First-principles data

When a gallium-for-lead substitution (site 1 of 3) in monoclinic ordered PbS0.2Se0.8 (C2/m) (1 in 15) is calculated with MACE-MPA-0 (machine-learned potential), the substitutional energy is 0.70 eV.
We ran SCAN on an iodine-for-bromine substitution in matlockite-type PbFBr (1 in 8) (remark: doubtful: it includes the strain energy of another functional's geometry) and found that its substitutional energy is 0.69 eV.
We ran PET-OMAD-S (machine-learned potential) on a lead-for-tantalum substitution (site 2 of 2) in orthorhombic ordered Ta0.75Nb0.25C (Cmmm) (1 in 12) and found that its substitutional energy is 7.44 eV.
We ran DFT-PBEsol on a silicon-for-aluminum substitution (4-fold site) in rhombohedral Al2NP (R3m) (1 in 26) (remark: doubtful: it includes the strain energy of another functional's geometry) and found that its substitutional energy is -0.04 eV.
We ran PBE+D3(BJ) on an indium-for-niobium substitution in trigonal NbWSe3Te (P3m1) (1 in 4) and found that its substitutional energy is 2.67 eV.
We ran rVV10 on an arsenic-for-tellurium substitution in hexagonal WZrS2Te2 (P-6m2) (1 in 8) and found that its substitutional energy is 0.60 eV.
When a germanium-for-antimony substitution in rhombohedral SbI3 (R-3) (under -0.5% of biaxial strain in the (0001) plane, 1 in 8) is calculated with PBEsol+D3 (remark: doubtful: it includes the strain energy of another functional's geometry), the substitutional energy is 0.57 eV.
We ran DFT (LDA) on bismuth on a lattice site in t-Te (1 in 27) (remark: doubtful: it includes the strain energy of another functional's geometry) and found that its substitutional energy is -0.21 eV.